First-principles data

crystal  symmetry  system  method  remark  energy difference ΔE with respect to the unstrained lattice [meV per atom]
SrPdSb  P-6m2  +3% uniaxial strain along [1-100], other dimensions held  r²SCAN-L  doubtful  8.793